{"compound": "As5P", "system": "free-standing 2D crystal", "method": "r²SCAN", "remark": "doubtful: it relaxed to a cell whose proportions differ from the given one's by over 8%", "E_vac − E_VBM [eV]": 4.84}
{"compound": "GeSiC", "space_group": "P-3m1", "method": "rVV10", "average DOS within approximately ±0.2 eV of the Fermi level [states/eV per atom]": 0.176}
{"compound": "Ti2VS2Se4", "space_group": "P3m1", "system": "on the lattice of Nb2VS2Se4", "method": "HSE06+D3(BJ)", "computed band gap [eV]": 0.00}
{"compound": "Ga2ZnAg2S5", "space_group": "Cm", "system": "-1.5% (001) biaxial strain", "method": "r2SCANh", "computed band gap [eV]": 1.68}
{"compound": "Co3FeHf2", "space_group": "P63/mmc", "method": "GGA-PBEsol", "cell volume per atom [Å³/atom]": 13.0}
{"compound": "Ga2Hf6Ge", "space_group": "P4/mmm", "method": "GGA-PBEsol", "cell volume per atom [Å³/atom]": 21.4}
{"compound": "Mo2S2SeTe", "system": "free-standing 2D crystal, in-plane strain: +2.4%, biaxial", "method": "GGA-PBEsol", "remark": "doubtful: two programs disagree under PBEsol", "fraction of incident light absorbed by the unsupported film at 589 nm [%]": 10.76, "fraction of incident light absorbed by the unsupported film at 193 nm [%]": 8.246}
{"compound": "antiperovskite Ca3SnO", "space_group": "Pm-3m", "system": "at 2 GPa", "method": "optB88-vdW", "computed band gap [eV]": 0.00}
{"compound": "Pt7Pb", "space_group": "Fm-3m", "method": "r²SCAN", "theoretical density [g/cm^3]": 20.11, "mean nearest-neighbour distance [Å]": 2.842, "a-axis lattice constant [Å]": 8.039, "⟨dNN⟩ (Pb site, 12-fold coordination) [Å]": 2.842}
{"compound": "Ge3Sn8C", "space_group": "P3m1", "system": "+1.5% (0001) biaxial strain", "method": "HSE06", "average DOS within approximately ±0.4 eV of the Fermi level [states/eV per atom]": 0.097}
{"compound": "Sn2AgAuPd", "space_group": "P3m1", "method": "GGA-PBEsol", "average DOS within approximately ±0.2 eV of the Fermi level [states/eV per atom]": 0.315}
{"compound": "In3NaAs2Se2", "space_group": "P-4m2", "system": "lattice parameters set to CuIn3As2Se2 values", "method": "r²SCAN", "mh* (harmonic average over directions) [m_e]": 0.290}